Computed values

[PET-OMAD-S (machine-learned potential)] Zr2Ta3Ge4 (P21/c): formation energy = -0.70 eV/atom
[PBEsol] Au2Ca2AsSb (P3m1), neutral gold on the arsenic site, supercell of 24 atoms: density of states within about 0.4 eV of the Fermi level = 0.176 states/eV per atom
[r2SCAN] Cu4Ag3 (R3), gold atom occupying a copper lattice site (site 1 of 2), 1 out of 16: density of states within about 0.4 eV of the Fermi level = 0.275 states/eV per atom
[HSE12s] Ta7Mo (P2/m): density of states within about 0.4 eV of the Fermi level = 0.978 states/eV per atom
[HSE06] AlIr4, (100) thin film, around 9 Å thick, {310} surface in the parent cubic setting, substitutional Co on the outermost Ir sites (remark: doubtful): work function = 4.59 eV
[PBEsol] BiPd2Ca2(010) surface (C2/c), thickness t = 8.5 Å: density of states within about 0.2 eV of the Fermi level = 0.423 states/eV per atom
[HSE06] InSbS4 (P2/m), 2D sheet, 3L: calculated band gap = 1.15 eV
[HSE06] CuEuOSe(100) surface (P4/nmm), thickness t = 7.8 Å: calculated band gap = 0.00 eV
[PBEsol+D3(BJ)] AgRbS3, (001) thin film, ~10 Å thick, indexed on the ordered crystal's axes: calculated band gap = 1.36 eV
[r2SCAN+D3(BJ)] GaNb2C MAX phase, germanium atom occupying a carbon lattice site, 1 out of 8: substitution energy = 4.21 eV
[HSE06] NiCo3BaO8 (R-3m), iridium atom occupying a nickel lattice site, 1 out of 4: calculated widest gap near the Fermi level = 0.814 eV, net spin moment of the cell = 5 μB, largest spin moment on one atom = 0.839 μB
[r2SCAN+rVV10] IrCo (Pnma), (001) surface, 10.3 Å film (remark: doubtful: it includes the strain energy of another functional's geometry): surface energy = 3.02 J/m2
[r2SCAN] Nb2WMoSi8 (Cmm2), neutral Si vacancy (next to 4 Nb, 5 Si and 1 W), 36-atom cell, from the pure elements: formation energy = 2.98 eV
[PBEsol+DMFT] GaFe3Ta2 (P63/mmc), lead atom occupying a gallium lattice site, 1 out of 6: largest lasting moment of a d shell in the paramagnet = 1.135 μB, largest instantaneous moment of a d shell = 2.050 μB
[PET-OMat-S (machine-learned potential)] CaIr2RhAl4 (R-3m), (10-10) surface, 6.1 Å film: surface energy = 1.40 J/m2
[HISS] RuTi2B2(100) surface (P4/mbm), thickness t = 8.7 Å: calculated band gap = 0.00 eV
[SevenNet-l3i5 (machine-learned potential)] Ni2NpSi2 (I4/mmm), neutral vacancy on the silicon sublattice, 40-atom cell, chemical potentials of the pure elements: formation energy = 1.51 eV
[r2SCAN] InAuSc(10-10) surface (P63/mmc), thickness t = 4.1 Å: calculated band gap = 0.00 eV
[r2SCAN] Bi2Te2S (P-1), neutral tellurium on the bismuth site (6-fold site), 30-atom cell, chemical potentials of the pure elements (remark: doubtful: it includes the strain energy of another functional's geometry): formation energy = 0.80 eV
[r2SCAN] V10Si6C (P-31m), niobium atom occupying a vanadium lattice site (site 3 of 3), 1 out of 20: substitution energy = -0.18 eV
[HSE06] SnIn2Ti5 (I4/mmm): calculated band gap = 0.00 eV
[r2SCAN] Zn3NiSc (Pm-3m): lattice constant a = 6.060 Å
[vdW-DF3-opt2] CuNa2N (P4/mmm) (remark: doubtful: it includes the strain energy of another functional's geometry): energy of mixing from Cu3N and Na3N in the Pm-3m structure = -209.5 meV/atom
[HSE06] Al4InPSb4 (I-4): calculated widest gap near the Fermi level = 1.808 eV, calculated gap between filled and empty levels = 1.808 eV